DFT results

Crystal  Case  Theory  Remark  Result
conversion of the ring species cyclo[C(CHCH₂)CHCHCHCH]* to cyclo[C(CCH₂)CHCHCHCH]* with release of H* onto Al/Ir-terminated IrAl(110)  -  harmonic transition-state theory on RPBE//rev-vdW-DF2  -  log10(k_f/s⁻¹) at 200 °C 2.6; log10(k_f/s⁻¹) at 300 °C 4.5; log10(k_f/s⁻¹) at 400 °C 5.8; log10 of the reverse rate constant in s⁻¹ at 300 °C, per site at unit coverages 7.0
substrate-free ZrO₂ film 8 cation layers thick, cut parallel to the (100) plane of the tetragonal P42/nmc crystal  top and bottom surfaces each with 4 H₂O added per 37 Å², Miller indices of the 3.6 × 3.6 × 5.2 Å cell  r²SCAN+rVV10  not checked against measurements  layer-resolved ECoN averaged over both slab faces, cation layer 1 from the surface 6.0; layer-resolved ECoN averaged over both slab faces, cation layer 2 from the surface 6.95; layer-resolved ECoN averaged over both slab faces, cation layer 3 from the surface 6.7; layer-resolved ECoN averaged over both slab faces, cation layer 4 from the surface 6.7
Sc-substituted GaN in the layered hexagonal phase, kept flat, with Sc at 33.3% cation-site occupancy  epitaxially strained to the (0001) plane of the wurtzite phase at +1% biaxial strain, single Ga₃₂Sc₁₆N₄₈ SQS  r²SCAN+rVV10  -  effective coordination of Ga atoms 3.3; d_mean(Ga), bond length 1.896 Å; effective coordination of Sc atoms 4.2; d_mean(Sc), bond length 2.067 Å; effective coordination of N atoms 3.4; d_mean(N), bond length 1.942 Å
amorphous phase of In-Ga-Zn-O with 4:2:3 cation stoichiometry  O atom (bonded to 3 In; 3.04 Å from the defect) at interstitial H (charge -1; as a hydroxyl; nearest metals In at 2.6 Å, In at 2.7 Å, In at 3.0 Å, Zn at 3.0 Å and In at 3.2 Å)  HSE06 on r²SCAN geometries  such values missed their lab check; a learned potential made the glass; metals trap two of the electrons, and in HSE06 such forms are almost never as stable as charge +1  electric quadrupole coupling constant C_Q of the O-17 nucleus 6.01 MHz